Calculated properties

r2SCAN+U predicts that a neutral O vacancy in Sr2FeO4 (I4/mmm) (site 4c at 0 0.5 0, O-rich) has a defect formation energy (no ionic relaxation) of 3.07 eV and a ΔM$_{net}$ of 2 μ_B.

r²SCAN gives the (001) surface of MnAsS (Pmn21) (ending in As over Mn) a vacuum work function of 4.6 eV.